Simulation summary

CH3CH2CH3 adsorbed on Ir(100) by rev-vdW-DF2 -> carbon–carbon bond length in the adsorbate 1.52 angstrom, intra-adsorbate C–H bond length 1.15 angstrom